{"compound": "CaN₂", "system": "slab cut parallel to the (100) plane, about 9 Å thick, with barium in place of the outermost calcium", "method": "LDA", "average DOS within approximately ±0.2 eV of the Fermi level [states/eV per atom]": 0.510}
{"compound": "(11-20) Al₃PAs₂ surface", "space_group": "No. 156", "system": "4.0 Å thick film", "method": "PBEsol", "mean nearest-neighbour distance [Å]": 2.355, "slab thickness between the outermost nuclei [Å]": 2.540, "smallest interatomic separation [Å]": 2.298}
{"compound": "(11-20) Cd₂SeTe surface", "space_group": "No. 156", "system": "9.1 Å thick film", "method": "PBE", "conduction band minimum below the vacuum level [eV]": 4.12}
{"compound": "Cu3Au-type MnNi₃", "system": "neutral V_{Mn}, 32-atom simulation cell, Mn-rich chemical potentials", "method": "SevenNet-0 (machine-learned potential)", "defect formation enthalpy ΔHf [eV]": 1.73}
{"compound": "(11-20) Ni₂AsI surface", "space_group": "No. 187", "system": "7.5 Å thick film", "method": "LDA", "vacuum work function [eV]": 4.42}
{"compound": "(11-20) CoCu surface", "space_group": "No. 166", "system": "6.2 Å thick film", "method": "AM05", "average DOS within approximately ±0.2 eV of the Fermi level [states/eV per atom]": 0.994, "spin polarization ratio near the Fermi energy [%]": -71.68, "largest on-site spin moment [μ_B]": 1.843}
{"compound": "GaAlN2", "space_group": "Cm", "system": "Zn substituting for Al (site 1 of 3), 1 in 9", "method": "MACE-MPA-0 (machine-learned potential)", "ΔE_sub [eV]": 3.19}
{"compound": "SnSi2Ge3", "space_group": "P3m1", "system": "neutral Sn vacancy, 24-atom cell", "method": "r2SCAN", "average DOS within approximately ±0.4 eV of the Fermi level [states/eV per atom]": 0.236}